At the r²SCAN with semicore states level, an O atom (bonded to 1 In, 1 Ga and 1 Zn at 1.86 to 2.09 Å) in reduced-density amorphous InGaZnO₄ (ρ = 4.75 g cm⁻³) (defect-free, melt-quenched sample 8) (remark: such values missed their lab check; a learned potential made the glass) shows a ¹⁷O QCC (C_Q) of 5.12 MHz.
At the r2SCAN level, an O atom (bonded to 2 In and 1 Ga at 1.85 to 2.09 Å) in In-Ga-Zn oxide (amorphous, 4:1:1 metal atomic ratio) (defect-free, melt-quenched sample 4) (remark: such values missed their lab check; a learned potential made the glass) shows a ¹⁷O QCC (C_Q) of 5.93 MHz and a η (EFG) of 0.22.
According to LAK on r²SCAN geometries, an O atom (bonded to 1 In, 2 Ga and 1 Zn; 2.52 Å from the defect) at an O vacancy holding one H (charge +1; as H on metal; the missing O was bonded to 2 Ga and 1 Zn; nearest metals Ga at 1.8 Å, Zn at 1.9 Å, Ga at 2.6 Å, Ga at 2.7 Å and Ga at 3.7 Å) in In-Ga-Zn oxide (amorphous, 2:1:1 metal atomic ratio) (remark: such values missed their lab check; a learned potential made the glass) has a ¹⁷O QCC (C_Q) of 3.81 MHz.
At the HSE06 on r²SCAN geometries level, an O atom (bonded to 1 In and 2 Zn; 2.59 Å from the defect) at interstitial H (charge -1; as H on metal; nearest metals Zn at 1.7 Å, Zn at 1.9 Å, In at 2.2 Å, Zn at 2.7 Å and Ga at 3.5 Å) in In-Ga-Zn oxide (amorphous, 1:1:2 metal atomic ratio) (remark: such values missed their lab check; a learned potential made the glass; usually not the lowest form at this charge; the sign means little, as η is near 1) shows a ¹⁷O QCC (C_Q) of 4.25 MHz.
At the r2SCAN level, an O atom (bonded to 1 Ga and 3 Zn; to 4 Zn without the defect; 2.51 Å from the defect) at an O vacancy holding one H (charge -1; as H on metal; the missing O was bonded to 4 Zn; nearest metals Zn at 1.8 Å, Zn at 1.8 Å, Zn at 2.2 Å, Zn at 2.7 Å and Zn at 3.3 Å) in amorphous Ga-Zn oxide (Ga:Zn = 1:5) (remark: such values missed their lab check; a learned potential made the glass; metals trap two of the electrons, and in HSE06 such forms are almost never as stable as charge +1) shows a ¹⁷O QCC (C_Q) of -2.44 MHz and a η (EFG) of 0.45.
According to LAK on r²SCAN geometries, an O atom (bonded to 2 In and 2 Ga at 1.92 to 2.44 Å) in In-Ga-Zn oxide (amorphous, 2:1:2 metal atomic ratio) (defect-free, melt-quenched sample 1) (remark: such values missed their lab check; a learned potential made the glass) has a ¹⁷O QCC (C_Q) of 2.55 MHz.
According to HSE06 on r²SCAN geometries, an O atom (bonded to 1 In and 2 Ga; 3.41 Å from the defect) at an O vacancy (charge +2; the missing O was bonded to 1 In and 2 Ga; nearest metals Ga at 2.3 Å, Ga at 2.3 Å, Ga at 2.6 Å, Ga at 2.8 Å and In at 3.1 Å) in amorphous In-Ga oxide (In:Ga = 1:1) (remark: such values missed their lab check; a learned potential made the glass) has a ¹⁷O QCC (C_Q) of 2.58 MHz.
According to r²SCAN with semicore states, an O atom (bonded to 2 In and 2 Ga at 1.89 to 2.35 Å) in In-Ga-O in the amorphous phase (In:Ga at. ratio 3:1) (defect-free, melt-quenched sample 2) (remark: such values missed their lab check; a learned potential made the glass) has a ¹⁷O QCC (C_Q) of 3.86 MHz.
At the r2SCAN level, an O atom (bonded to 2 Ga and 1 Zn; 3.10 Å from the defect) at interstitial H (charge +1; as a hydroxyl; nearest metals Zn at 2.3 Å, Ga at 2.4 Å, Zn at 2.6 Å, Zn at 2.8 Å and Ga at 3.1 Å) in Ga-Zn-O in the amorphous phase (Ga:Zn at. ratio 2:1) (remark: such values missed their lab check; a learned potential made the glass) shows a ¹⁷O QCC (C_Q) of 4.91 MHz and a η (EFG) of 0.62.
At the HSE06 on r²SCAN geometries level, an O atom (bonded to 3 In; 3.24 Å from the defect) at an O vacancy (charge +2; the missing O was bonded to 4 In; nearest metals In at 2.2 Å, In at 2.5 Å, In at 2.9 Å, In at 3.0 Å and In at 3.6 Å) in amorphous-phase In₂O₃ (remark: such values missed their lab check; a learned potential made the glass) shows a ¹⁷O QCC (C_Q) of 6.24 MHz.
According to r2SCAN, an O atom (bonded to 1 In, 1 Ga and 1 Zn; to 1 In, 1 Ga and 2 Zn without the defect; 3.04 Å from the defect) at an O vacancy holding two H (charge +2; as one H on metal and a hydroxyl; the missing O was bonded to 1 In, 1 Ga and 1 Zn; nearest metals Ga at 2.1 Å, Zn at 2.5 Å, In at 2.7 Å, Zn at 3.3 Å and Ga at 3.5 Å) in In-Ga-Zn oxide (amorphous, 1:3:6 metal atomic ratio) (remark: such values missed their lab check; a learned potential made the glass) has a ¹⁷O QCC (C_Q) of 4.29 MHz and a η (EFG) of 0.82.
At the r2SCAN level, an O atom (bonded to 4 Zn; 3.54 Å from the defect) at an O vacancy (charge 0; the missing O was bonded to 2 Ga and 1 Zn; nearest metals Ga at 1.4 Å, Ga at 1.6 Å, Zn at 1.7 Å, Ga at 3.1 Å and Ga at 3.5 Å) in amorphous In-Ga-Zn oxide (In:Ga:Zn = 1:1:4) (remark: such values missed their lab check; a learned potential made the glass) shows a ¹⁷O QCC (C_Q) of -2.85 MHz and a η (EFG) of 0.87.
According to LAK on r²SCAN geometries, an O atom (bonded to 1 In, 1 Ga and 1 Zn; 2.86 Å from the defect) at an O vacancy (charge 0; the missing O was bonded to 3 Ga; nearest metals Ga at 1.6 Å, Ga at 1.8 Å, Ga at 2.4 Å, Zn at 2.7 Å and Ga at 3.5 Å) in In-Ga-Zn oxide (amorphous, 1:2:1 metal atomic ratio) (remark: such values missed their lab check; a learned potential made the glass) has a ¹⁷O QCC (C_Q) of 5.48 MHz.
At the HSE06 on r²SCAN geometries level, an O atom (bonded to 1 In, 1 Ga and 2 Zn; 2.83 Å from the defect) at an O vacancy (charge +2; the missing O was bonded to 4 In; nearest metals In at 2.3 Å, In at 2.3 Å, In at 2.6 Å, In at 2.6 Å and In at 3.3 Å) in In-Ga-Zn oxide (amorphous, 4:2:3 metal atomic ratio) (remark: such values missed their lab check; a learned potential made the glass) shows a ¹⁷O QCC (C_Q) of -3.46 MHz.
According to HSE06 on r²SCAN geometries, an O atom (bonded to 3 In; 3.23 Å from the defect) at an O vacancy holding one H (charge -1; as H on metal; the missing O was bonded to 3 In and 1 Ga; nearest metals In at 1.7 Å, Ga at 2.2 Å, In at 2.2 Å, Ga at 2.5 Å and Ga at 3.5 Å) in amorphous In-Ga oxide (In:Ga = 2:1) (remark: such values missed their lab check; a learned potential made the glass; metals trap two of the electrons, and in HSE06 such forms are almost never as stable as charge +1) has a ¹⁷O QCC (C_Q) of 5.33 MHz.
At the r2SCAN level, an O atom (bonded to 3 In; to 4 In without the defect; 1.91 Å from the defect) at interstitial H (charge -1; as a hydroxyl; nearest metals In at 2.5 Å, Zn at 2.7 Å, In at 2.7 Å, In at 2.8 Å and Zn at 3.1 Å) in In-Ga-Zn oxide (amorphous, 3:1:1 metal atomic ratio) (remark: such values missed their lab check; a learned potential made the glass; it may ionize in a larger cell; metals trap two of the electrons, and in HSE06 such forms are almost never as stable as charge +1) shows a ¹⁷O QCC (C_Q) of 3.88 MHz and a η (EFG) of 0.46.
At the HSE06 on r²SCAN geometries level, an O atom (bonded to 3 Ga; 3.16 Å from the defect) at an O vacancy holding two H (charge +2; as one H on metal and a hydroxyl; the missing O was bonded to 4 Ga; nearest metals Ga at 1.8 Å, Ga at 2.1 Å, Ga at 2.2 Å, Ga at 2.4 Å and Ga at 3.3 Å) in amorphous-phase Ga₂O₃ (remark: such values missed their lab check; a learned potential made the glass) shows a ¹⁷O QCC (C_Q) of 5.98 MHz.
According to r2SCAN, an O atom (bonded to 2 In, 1 Ga and 1 Zn; 3.62 Å from the defect) at an O vacancy holding two H (charge 0; as two H on metals; the missing O was bonded to 2 In, 1 Ga and 1 Zn; nearest metals In at 1.8 Å, Ga at 2.1 Å, Zn at 2.4 Å, In at 2.4 Å and In at 3.4 Å) in In-Ga-Zn oxide (amorphous, 2:3:1 metal atomic ratio) (remark: such values missed their lab check; a learned potential made the glass) has a ¹⁷O QCC (C_Q) of 3.05 MHz and a η (EFG) of 0.25.
According to r2SCAN, an O atom (bonded to 1 In, 2 Ga and 1 Zn at 1.93 to 2.16 Å) in amorphous In-Ga-Zn oxide (In:Ga:Zn = 2:2:1) (defect-free, quenched sample 3) (remark: such values missed their lab check; a learned potential made the glass) has a ¹⁷O QCC (C_Q) of 3.62 MHz and a η (EFG) of 0.58.
At the LAK on r²SCAN geometries level, an O atom (bonded to 1 Ga and 2 Zn; 2.79 Å from the defect) at an O vacancy holding two H (charge +2; as one H on metal and a hydroxyl; the missing O was bonded to 1 In and 3 Zn; nearest metals Zn at 1.7 Å, Zn at 2.2 Å, Zn at 2.2 Å, In at 2.5 Å and Zn at 3.0 Å) in In-Ga-Zn oxide (amorphous, 2:1:3 metal atomic ratio) (remark: such values missed their lab check; a learned potential made the glass) shows a ¹⁷O QCC (C_Q) of -3.53 MHz.
According to LAK on r²SCAN geometries, an O atom (of a hydroxyl; neighbours Zn at 1.97 Å (which has 4 O), Zn at 2.01 Å (5 O), Zn at 2.05 Å (4 O); H at 0.980 Å; 0.98 Å from the defect) at interstitial H (charge +1; as a hydroxyl; nearest metals Zn at 2.3 Å, Zn at 2.4 Å, Ga at 2.5 Å, Zn at 2.5 Å and Zn at 2.6 Å) in amorphous Ga-Zn oxide (Ga:Zn = 1:2) (remark: such values missed their lab check; a learned potential made the glass) has a ¹⁷O QCC (C_Q) of -5.42 MHz and a η (EFG) of 0.12.
According to r2SCAN, an O atom (bonded to 4 Zn; 3.02 Å from the defect) at an O vacancy holding one H (charge -1; as H on metal; the missing O was bonded to 1 In and 3 Zn; nearest metals In at 1.4 Å, Zn at 1.8 Å, Zn at 2.1 Å, Zn at 2.7 Å and Zn at 3.3 Å) in In-Zn-O in the amorphous phase (In:Zn at. ratio 1:3) (remark: such values missed their lab check; a learned potential made the glass; it may ionize in a larger cell; metals trap two of the electrons, and in HSE06 such forms are almost never as stable as charge +1) has a ¹⁷O QCC (C_Q) of -2.37 MHz and a η (EFG) of 0.25.
According to r2SCAN, an O atom (bonded to 1 In, 1 Ga and 2 Zn; 2.64 Å from the defect) at an O vacancy holding one H (charge -1; as H on metal; the missing O was bonded to 1 In, 1 Ga and 2 Zn; nearest metals Zn at 1.9 Å, Ga at 1.9 Å, In at 2.2 Å, Zn at 2.3 Å and Zn at 3.4 Å) in In-Ga-Zn oxide (amorphous, 5:1:6 metal atomic ratio) (remark: such values missed their lab check; a learned potential made the glass; it may ionize in a larger cell; metals trap two of the electrons, and in HSE06 such forms are almost never as stable as charge +1) has a ¹⁷O QCC (C_Q) of -2.68 MHz and a η (EFG) of 0.69.
At the LAK on r²SCAN geometries level, an O atom (bonded to 1 In, 1 Ga and 1 Zn; 2.28 Å from the defect) at an O vacancy (charge +2; the missing O was bonded to 3 Ga; nearest metals Ga at 1.9 Å, Ga at 1.9 Å, Ga at 2.4 Å, Zn at 2.7 Å and Zn at 3.1 Å) in In-Ga-Zn oxide (amorphous, 1:3:2 metal atomic ratio) (remark: such values missed their lab check; a learned potential made the glass; the sign means little, as η is near 1) shows a ¹⁷O QCC (C_Q) of 5.08 MHz.
At the LAK on r²SCAN geometries level, an O atom (bonded to 2 In and 1 Zn; 3.82 Å from the defect) at interstitial H (charge -1; as a hydroxyl; nearest metals Zn at 2.3 Å, Zn at 2.5 Å, In at 2.8 Å, In at 2.8 Å and Zn at 2.9 Å) in In-Ga-Zn oxide (amorphous, 3:1:2 metal atomic ratio) (remark: such values missed their lab check; a learned potential made the glass; it may ionize in a larger cell; metals trap two of the electrons, and in HSE06 such forms are almost never as stable as charge +1) shows a ¹⁷O QCC (C_Q) of 4.76 MHz.
At the LAK on r²SCAN geometries level, an O atom (bonded to 4 Zn; 3.20 Å from the defect) at interstitial H (charge +1; as a hydroxyl; nearest metals Zn at 2.4 Å, Zn at 2.5 Å, Zn at 2.6 Å, Zn at 2.6 Å and Zn at 2.7 Å) in amorphous In-Zn oxide (In:Zn = 1:5) (remark: such values missed their lab check; a learned potential made the glass; includes a lasting rearrangement of the glass; the sign means little, as η is near 1) shows a ¹⁷O QCC (C_Q) of -1.86 MHz.
According to r²SCAN with semicore states, an O atom (bonded to 4 In at 2.17 to 2.28 Å) in In-Ga-Zn oxide (amorphous, 10:1:1 metal atomic ratio) (defect-free, melt-quenched sample 1) (remark: such values missed their lab check; a learned potential made the glass) has a ¹⁷O QCC (C_Q) of -1.34 MHz.
According to r2SCAN, an O atom (bonded to 2 Ga and 1 Zn; 2.88 Å from the defect) at an O vacancy holding one H (charge +1; as H on metal; the missing O was bonded to 3 Ga; nearest metals Ga at 2.0 Å, Ga at 2.4 Å, Ga at 2.5 Å, Ga at 3.1 Å and Zn at 3.5 Å) in Ga-Zn-O in the amorphous phase (Ga:Zn at. ratio 5:1) (remark: such values missed their lab check; a learned potential made the glass) has a ¹⁷O QCC (C_Q) of 5.17 MHz and a η (EFG) of 0.34.
At the HSE06 on r²SCAN geometries level, an O atom (bonded to 2 In, 1 Ga and 1 Zn at 1.86 to 2.26 Å) in amorphous In-Ga-Zn oxide (In:Ga:Zn = 5:1:3) (defect-free, quenched sample 1) (remark: such values missed their lab check; a learned potential made the glass) shows a ¹⁷O QCC (C_Q) of 2.93 MHz.
According to HSE06 on r²SCAN geometries, an O atom (bonded to 3 Ga; 2.96 Å from the defect) at an O vacancy (charge 0; the missing O was bonded to 3 Ga; nearest metals Ga at 1.5 Å, Ga at 1.7 Å, Ga at 2.3 Å, Ga at 3.1 Å and Zn at 3.1 Å) in In-Ga-Zn oxide (amorphous, 1:4:1 metal atomic ratio) (remark: such values missed their lab check; a learned potential made the glass) has a ¹⁷O QCC (C_Q) of 5.08 MHz.